We ran r2SCAN+rVV10 on a single Ta adatom on Al(111) under 3% of biaxial compression (remark: this method missed its lab check on metal adatoms; one such structure, met by chance) and found that its adsorption energy relative to the gas-phase atom after incorporation into or restructuring of the surface is -7.604 eV.